sulfur impurity at the CSL Σ9 (221)[1-10] symmetric tilt boundary in fcc silver, Γ = 1/0.76 atoms/nm² by DFT-PBEsol (remark: the same calculation in r2SCAN missed its lab check) => segregation energy at the preferred site with respect to the substitutional position in bulk Ag (negative = exothermic) -0.43 eV